Computed values

1. hydroxylated (001) surface of anatase TiO₂ with 4.7 terminal OH groups per nm², C atom (bonded to N and 2 C; C-N 1.37 Å, C-C 1.40 to 1.41 Å) of intact adsorbed benzotriazole, coverage 0.78 per nm²: HSE06 ΔSCF on r2SCAN+rVV10 geometries (remark: not checked against measurements; the real surface's full reconstruction is left out) core-level C 1s binding-energy shift (relative to C bonded to N and 2 C in gaseous benzotriazole, 1.38, 1.40 and 1.41 Å from its heavy neighbours) 0.11 eV
2. amorphous Al₂O₃ surface with F at an areal density of 7.2 atoms/nm², C atom (bonded to 3 F and C; one of 2 alike) of intact adsorbed hexafluoroacetylacetone (enol), coverage 0.90 per nm²: HSE06 ΔSCF on r2SCAN+rVV10 geometries (remark: not checked against measurements; one small patch, and a learned potential made the glass; the surface is metastable, as it has a lower form) C 1s binding energy shift referenced to gas-phase 1,1,1,5,5,5-hexafluoro-2,4-pentanedione (C bonded to 3 F and C), mean over 2 such atoms 0.13 eV
3. clean Ru(0001), C atom (bonded to 3 H and Zn; one of 2 alike) of intact adsorbed ZnMe2, coverage 0.99 per nm²: r2SCAN ΔSCF on r2SCAN+rVV10 geometries (remark: not checked against measurements; at best metastable, as a reacted form is lower) ΔBE C 1s + φ (ref. C bonded to 3 H and Zn in gaseous ZnMe2, φ of the adsorbate-free surface) -1.29 eV, initial-state part of the C 1s shift (relative to C bonded to 3 H and Zn in gaseous ZnMe2, after adding the adsorbate-free surface's work function) 1.73 eV, final-state (screening) part of the C 1s shift (relative to C bonded to 3 H and Zn in gaseous ZnMe2, after adding the adsorbate-free surface's work function) -3.02 eV
4. hydroxylated SnO₂(110) surface of rutile carrying 4.7 terminal plus 4.7 bridging OH per nm², C atom (in CH3O3S; bonded to 3 H and S) of the adsorbed product of the step OH* + MeSO3H → O3SMe* + H2O, coverage 0.78 per nm²: PBEsol ΔSCF on r2SCAN+rVV10 geometries (remark: not checked against measurements; the product may have lower forms) C 1s core-level shift (CLS) referenced to C with 3 H and one S as bonded neighbors in the free methanesulfonic acid molecule -1.55 eV
5. SiO₂(101) (α-cristobalite, 4.9 NH₂ nm⁻²), C atom (in C4H10AlO; bonded to H, O and 2 C) of the adsorbed product of the step N-H* + AlMe2(OiPr) → N-AlMe(OiPr)* + CH4, coverage 0.61 per nm²: r2SCAN ΔSCF on r2SCAN+rVV10 geometries (remark: not checked against measurements; one of several forms of this termination; the surface is metastable, as it has a lower form; the product may have lower forms) EB(C 1s) − EB(C 1s of C bonded to H, O and 2 C in gaseous AlMe2(OiPr)) -1.49 eV, initial-state part of the C 1s shift (relative to C bonded to H, O and 2 C in gaseous AlMe2(OiPr)) -0.84 eV, final-state effect on the C 1s binding-energy shift with respect to C bonded to H, O and 2 C in gaseous dimethylaluminum isopropoxide -0.65 eV
6. hydroxylated (1̄11) face of monoclinic-phase HfO₂ bearing 2.3 terminal and 2.3 bridging OH groups per square nanometer, C atom (in C6H6N; bonded to H and 2 C; one of 5 alike) of the adsorbed product of the step OH* + aniline → NHPh* + H2O, coverage 0.76 per nm²: HSE06 ΔSCF on r2SCAN+rVV10 geometries (remark: not checked against measurements; the product may have lower forms) core-level C 1s binding-energy shift (relative to C bonded to H and 2 C in gaseous aniline, C-C 1.39 to 1.40 Å) -0.63 eV
7. amorphous InGaZnO₄ surface at a coverage of 6.9 OH per nm², C atom (bonded to H and 2 C; C-C 1.38 to 1.45 Å) of intact adsorbed Pt(MeCp)Me3, coverage 0.86 per nm²: HSE06 ΔSCF on r2SCAN+rVV10 geometries (remark: not checked against measurements; one small patch, and a learned potential made the glass; the surface is metastable, as it has a lower form; partly dissociated, with a bond stretched by over 18%; a bond of the surface opens) core-level C 1s binding-energy shift (relative to C bonded to H, 2 C and Pt in gaseous Pt(MeCp)Me3, 1.43, 1.43 and 2.33 Å from its heavy neighbours) -1.35 eV
8. bare monoclinic ZrO2(-111), C atom (bonded to 3 H and Si; one of 6 alike) of intact adsorbed SiMe3(NHSiMe3), coverage 0.75 per nm²: HSE06 ΔSCF on r2SCAN+rVV10 geometries (remark: not checked against measurements; at best metastable, as a reacted form is lower) core-level C 1s binding-energy shift (relative to C bonded to 3 H and Si in gaseous SiMe3(NHSiMe3)) 0.03 eV
9. hydroxylated wurtzite ZnO(0001), with 5.6 bridging OH per nm², C atom (in C6H15InN; bonded to 3 H and N; one of 2 alike) of the adsorbed product of the step O-H* + InMe2(dmp) → O-InMe(dmp)* + CH4 (dmp = 3-dimethylaminopropyl), coverage 0.92 per nm²: HSE06 ΔSCF on r2SCAN+rVV10 geometries (remark: not checked against measurements; the slab has an unscreened polarization field; the product may have lower forms) core-level C 1s binding-energy shift (relative to C bonded to 3 H and N in gaseous InMe2(dmp)) -2.23 eV
10. clean NiSi(010) (Pnma setting, b the shortest axis), C atom (bonded to N and 3 C) of intact adsorbed tBuNH2, coverage 0.89 per nm²: PBEsol ΔSCF on r2SCAN+rVV10 geometries (remark: not checked against measurements; the thin slab distorts; the surface is metastable, as it has a lower form; the hole is probably overscreened in this small cell) core-level C 1s binding-energy shift (relative to C bonded to N and 3 C in gaseous tBuNH2, after adding the adsorbate-free surface's work function) 0.16 eV
11. 4H-CSi [P6₃mc, #186], C_Si-Cl_C associate, 4H polytype, charge +3, on the Si site with 4 C at 1.88 to 1.89 Å and the C site with 4 Si at 1.88 to 1.90 Å, atom: C with 3 C at 1.52 to 1.53 Å, part of the defect: HSE06 ΔSCF on r2SCAN geometries (remark: such values missed their lab check) C 1s core-level binding energy shift relative to the average over C sites in the perfect crystal 4.72 eV
12. heterostructure of SiO₂ on 4H-SiC with (11̄00) substrate orientation, C atom (bonded to 4 Si at 1.80 to 1.91 Å; 1.8 Å from the defect's centre; 0.3 Å into the 4H-SiC from the interface) at a Si dangling bond (backed by three C) (charge +1; 0.6 Å into the 4H-SiC from the interface) in a stack: PBEsol ΔSCF on HSE06 geometries (remark: atoms' shifts narrowly missed their lab check; one small model of the interface) C 1s binding energy shift with respect to the average in the interior of defect-free 4H-SiC 1.11 eV, initial-state part of ΔEB(C 1s) w.r.t. the mean EB of interior sites in 4H-SiC with the defect absent 0.97 eV, core-hole screening component of the carbon 1s XPS shift from the mean peak position inside the 4H-SiC without the defect 0.14 eV
13. (111) surface of iridium with 25% of its fcc hollows occupied by oxygen in a 2×2 superstructure, C atom (in C10H10Co2O4; bonded to O and Co, and to Ir of the surface) of reacted dicobalt hexacarbonyl tert-butylacetylene (split into C10H10Co2O4 (on Ir), CO (on Ir and O) and CO2 (with O from the slab, with no bond to the surface)), coverage 0.98 per nm²: PBEsol ΔSCF on r2SCAN+rVV10 geometries (remark: not checked against measurements; other products may be lower) core-level C 1s binding-energy shift (relative to C bonded to O and Co in gaseous CCTBA, a mean over 6 such atoms, after adding the adsorbate-free surface's work function) -1.77 eV
14. (0001)-oriented β-Si₃N₄ with surface concentrations of 6.0 × 10¹⁴ NH₂/cm² and 6.0 × 10¹⁴ NH/cm², C atom (in a molecule with no bond to the surface; bonded to H, 2 C and Hf; one of 5 alike) of intact adsorbed HfCp(NMe2)3, coverage 0.67 per nm²: r2SCAN ΔSCF on r2SCAN+rVV10 geometries (remark: not checked against measurements) C 1s BE shift from gas-phase CpHf(NMe2)3 (reference atom: C bonded to H, 2 C and Hf) -0.78 eV, initial-state part of the C 1s shift (relative to C bonded to H, 2 C and Hf in gaseous HfCp(NMe2)3) -0.02 eV, ΔEFS, final-state contribution to the C 1s BE shift relative to C bonded to H, 2 C and Hf in gaseous CpHf(NMe2)3 -0.76 eV
15. (2×1)-reconstructed Si₀.₅Ge₀.₅(100) with each dimer atom capped by a single Cl, C atom (in C5H5; bonded to 2 H and 2 C) of reacted MgCp2 (turned into C10H10ClMg (with Cl from the slab, on Cl and Si)), coverage 0.82 per nm²: r2SCAN ΔSCF on r2SCAN+rVV10 geometries (remark: not checked against measurements; one random arrangement of the alloy; other products may be lower) ΔBE(C 1s) vs. C bonded to H, 2 C and Mg in MgCp2(g) 0.31 eV, initial-state C 1s core-level binding-energy shift (reference: C bonded to H, 2 C and Mg in gaseous MgCp2) 1.49 eV, final-state component of the C 1s core-level shift (CLS) vs. C bonded to H, 2 C and Mg in gas-phase magnesocene -1.18 eV
16. clean Rh(111), C atom (in C3H9Si; bonded to 3 H and Si; one of 3 alike) of the adsorbed product of the step SiMe3(NMe2) → SiMe3* + NMe2*, coverage 1.01 per nm²: RPBE ΔSCF on r2SCAN+rVV10 geometries (remark: not checked against measurements; the product may have lower forms) core-level C 1s binding-energy shift (relative to C bonded to 3 H and Si in gaseous SiMe3(NMe2), after adding the adsorbate-free surface's work function) -1.36 eV
17. clean C54-TiSi₂(001), C atom (bonded to 4 C) of intact adsorbed dicobalt hexacarbonyl tert-butylacetylene, coverage 0.64 per nm²: PBEsol ΔSCF on r2SCAN+rVV10 geometries (remark: not checked against measurements; the thin slab distorts; the surface is metastable, as it has a lower form; partly dissociated, with a bond stretched by over 18%; a charge-transfer final state, so the main line may lie higher) core-level C 1s binding-energy shift (relative to C bonded to 4 C in gaseous CCTBA, after adding the adsorbate-free surface's work function) -2.17 eV
18. bare (010) β-Ga₂O₃, C atom (in C4H10Al; bonded to 2 H, C and Al, and to Ga of the surface) of reacted AlEt3 (split into C4H10Al (on Ga and O) and C2H5 (on Ga)), coverage 0.73 per nm²: r2SCAN ΔSCF on r2SCAN+rVV10 geometries (remark: not checked against measurements; the surface is metastable, as it has a lower form; other products may be lower) C 1s binding energy shift relative to C bonded to 2 H, C and Al in gas-phase triethylaluminum 1.24 eV, initial-state contribution to the C 1s core-level shift relative to C bonded to 2 H, C and Al in gaseous AlEt3 2.63 eV, final-state term of the C 1s CLS (total minus initial-state part) relative to C bonded to 2 H, C and Al in gaseous AlEt3 -1.39 eV
19. Br-terminated Si(100)-(2×1) (one Br per dimer atom), C atom (in CH3; bonded to 3 H, and to Si of the surface) of reacted AlMe3 (split into C2H6AlBr (with Br from the slab, with no bond to the surface) and CH3 (on Si)), coverage 0.85 per nm²: PBEsol ΔSCF on r2SCAN+rVV10 geometries (remark: not checked against measurements; other products may be lower) C 1s core-level shift with respect to C bound to 3 H and Al in gaseous TMA -0.56 eV
20. clean Co(0001), C atom (bonded to H, 2 C and Ru, and to Co of the surface) of intact adsorbed RuCp2, coverage 1.19 per nm²: PBEsol ΔSCF on r2SCAN+rVV10 geometries (remark: not checked against measurements; partly dissociated, with a bond stretched by over 18%; at best metastable, as a reacted form is lower) EB(C 1s) + Φ(adsorbate-free surface) − EB(C 1s, C bonded to H, 2 C and Ru in RuCp2 gas) -0.78 eV
21. clean Ti(0001), C atom (in C2H5O; bonded to 2 H, O and C) of reacted EtOH (split into C2H5O (on Ti) and H (on Ti)), coverage 0.84 per nm²: r2SCAN ΔSCF on r2SCAN+rVV10 geometries (remark: not checked against measurements; other products may be lower) core-level C 1s binding-energy shift (relative to C bonded to 2 H, O and C in gaseous EtOH, after adding the adsorbate-free surface's work function) -1.12 eV, initial-state part of the C 1s shift (relative to C bonded to 2 H, O and C in gaseous EtOH, after adding the adsorbate-free surface's work function) 1.65 eV, final-state (screening) part of the C 1s shift (relative to C bonded to 2 H, O and C in gaseous EtOH, after adding the adsorbate-free surface's work function) -2.77 eV
22. bare AlN(10-10), C atom (bonded to 3 C and Ru; one of 2 alike) of intact adsorbed Ru(EtCp)2, coverage 0.59 per nm²: PBEsol ΔSCF on r2SCAN+rVV10 geometries (remark: not checked against measurements; partly dissociated, with a bond stretched by over 18%) core-level C 1s binding-energy shift (relative to C bonded to 3 C and Ru in gaseous Ru(EtCp)2) -0.41 eV